DFT results

ordered Sn0.5Ge0.5 in No. 2, neutral germanium vacancy (site 2 of 3), 24-atom cell by r2SCAN -> average outward relaxation of the first-neighbor shell around the defect -0.531 angstrom, largest atomic shift in the host crystal 2.205 angstrom
ordered ZnS0.5Se0.5 in No. 8, neutral selenium vacancy (site 1 of 3), 36-atom cell by HSE06 -> average outward relaxation of the first-neighbor shell around the defect -0.201 angstrom, largest atomic shift in the host crystal 0.654 angstrom
As3Ga7P4 in No. 8, neutral antisite arsenic on the phosphorus sublattice (site 2 of 4), 42-atom cell by r2SCAN -> average outward relaxation of the first-neighbor shell around the defect 0.061 angstrom, largest atomic shift in the host crystal 0.067 angstrom
Au6MgZn5 in No. 12, neutral zinc vacancy (site 3 of 3), 24-atom cell by r2SCAN -> average outward relaxation of the first-neighbor shell around the defect -0.040 angstrom, largest atomic shift in the host crystal 0.144 angstrom
AuC2Mn4Si in No. 187, neutral antisite silicon on the gold sublattice, 32-atom cell by r2SCAN -> average outward relaxation of the first-neighbor shell around the defect -0.019 angstrom, largest atomic shift in the host crystal 0.049 angstrom
Ge3Zr5 in No. 69, neutral zirconium vacancy (site 1 of 3), 32-atom cell by r2SCAN -> average outward relaxation of the first-neighbor shell around the defect -0.025 angstrom, largest atomic shift in the host crystal 0.166 angstrom
AuSb2F12 in P-1, neutral F vacancy (site 3 of 6), 30-atom cell by r2SCAN+D3(BJ) -> average outward relaxation of the first-neighbor shell around the defect 0.049 angstrom, largest atomic shift in the host crystal 0.277 angstrom
ordered Ge0.25Si0.75 in No. 25, neutral silicon vacancy (next to 2 Ge and 2 Si), 32-atom cell by r2SCAN -> average outward relaxation of the first-neighbor shell around the defect -0.194 angstrom, largest atomic shift in the host crystal 0.275 angstrom
Ge2Si2Ti3V in No. 47, neutral antisite vanadium on the titanium sublattice (site 2 of 3), 32-atom cell by r2SCAN -> average outward relaxation of the first-neighbor shell around the defect -0.033 angstrom, largest atomic shift in the host crystal 0.043 angstrom
In3Se8TiZr3 in No. 166, neutral antisite selenium on the zirconium sublattice, 30-atom cell by PBEsol -> average outward relaxation of the first-neighbor shell around the defect 0.077 angstrom, largest atomic shift in the host crystal 0.842 angstrom
LiPtIn2 in Fm-3m, neutral Pt vacancy, 32-atom cell by r2SCAN -> average outward relaxation of the first-neighbor shell around the defect -0.083 angstrom, largest atomic shift in the host crystal 0.083 angstrom
In2Ga3P4Sb in P1, neutral In vacancy (site 1 of 2), 30-atom cell by r2SCAN -> average outward relaxation of the first-neighbor shell around the defect -0.191 angstrom, largest atomic shift in the host crystal 0.284 angstrom
GaAl6P2As5 in R3m, neutral As vacancy (site 1 of 5), 42-atom cell by r2SCAN -> average outward relaxation of the first-neighbor shell around the defect -0.235 angstrom, largest atomic shift in the host crystal 0.629 angstrom
Hf3Co7Ni2 in C2/m, neutral Hf vacancy (20-fold site), 36-atom cell by r2SCAN -> average outward relaxation of the first-neighbor shell around the defect -0.024 angstrom, largest atomic shift in the host crystal 0.145 angstrom
CoMo5Nb6 in No. 12, neutral antisite cobalt on the niobium sublattice (next to 1 Co and 7 Mo), 24-atom cell by r2SCAN -> average outward relaxation of the first-neighbor shell around the defect -0.030 angstrom, largest atomic shift in the host crystal 0.046 angstrom
Al3GaIn2Sb6 in No. 156, neutral indium vacancy (site 1 of 2), 36-atom cell by r2SCAN -> average outward relaxation of the first-neighbor shell around the defect -0.412 angstrom, largest atomic shift in the host crystal 0.488 angstrom
Al8NiZr2 in No. 123, neutral aluminum vacancy (site 3 of 3), 44-atom cell by r2SCAN -> average outward relaxation of the first-neighbor shell around the defect -0.042 angstrom, largest atomic shift in the host crystal 0.258 angstrom
NaPd3Si2 in No. 44, neutral silicon vacancy (site 2 of 2), 36-atom cell by r2SCAN -> average outward relaxation of the first-neighbor shell around the defect -0.017 angstrom, largest atomic shift in the host crystal 0.642 angstrom
CdHg3S6Zn2 in No. 8, neutral antisite cadmium on the zinc sublattice (site 1 of 2), 36-atom cell by PBEsol -> average outward relaxation of the first-neighbor shell around the defect 0.157 angstrom, largest atomic shift in the host crystal 0.164 angstrom
Co8NbZr3 in No. 8, neutral zirconium vacancy (next to 12 Co and 4 Zr), 36-atom cell by r2SCAN -> average outward relaxation of the first-neighbor shell around the defect -0.058 angstrom, largest atomic shift in the host crystal 0.549 angstrom
HfS6Se2Sn3 in No. 6, neutral tin vacancy (next to 2 S and 4 Se), 24-atom cell by r2SCAN+D3(BJ) -> average outward relaxation of the first-neighbor shell around the defect -0.319 angstrom, largest atomic shift in the host crystal 1.280 angstrom
CdO2Sn in No. 1, neutral tin vacancy (site 1 of 3), 24-atom cell by r2SCAN+D3(BJ) -> average outward relaxation of the first-neighbor shell around the defect 0.227 angstrom, largest atomic shift in the host crystal 0.409 angstrom
B2Ni5Y in No. 71, neutral boron vacancy, 32-atom cell by r2SCAN -> average outward relaxation of the first-neighbor shell around the defect 0.013 angstrom, largest atomic shift in the host crystal 0.139 angstrom
K3CoN6O12 in Fm-3, neutral O vacancy, 44-atom cell by r2SCAN -> average outward relaxation of the first-neighbor shell around the defect -0.031 angstrom, largest atomic shift in the host crystal 0.113 angstrom